Q: What does r²SCAN give for Au2Pt2Ca5 (Cmce)?
A: The electrons per atom (filled shells, Pt 5d) is 9.5, the band centre from the Fermi level (filled shells, Pt 5d) is -2.94 eV, the electrons per atom (filled shells, Au 5d) is 9.9 and the band centre from the Fermi level (filled shells, Au 5d) is -4.79 eV.

Q: What does r²SCAN give for Pd4TiHf2As4 (Pm)?
A: The energy of formation is -0.81 eV per atom.